Simulation summary

[r²SCAN] CaAgGe (P-62m): mean density of states in a window of roughly ±0.2 eV centred on E_F = 0.477 states/eV per atom
[PBE+SOC] Cd2Bi (P6_3/mmc), at 1.5 GPa (remark: doubtful): mean density of states in a window of roughly ±0.2 eV centred on E_F = 0.509 states/eV per atom
[GGA-PBEsol] Co5Pd (Cm), FM spin arrangement: mean density of states in a window of roughly ±0.2 eV centred on E_F = 0.856 states/eV per atom, spin polarisation of the electronic states near the Fermi level = -66.61 %, maximum spin magnetic moment on a single atom = 1.766 μ_B
[GGA-PBE] PtCu5 (P-3m1): mean density of states in a window of roughly ±0.2 eV centred on E_F = 0.330 states/eV per atom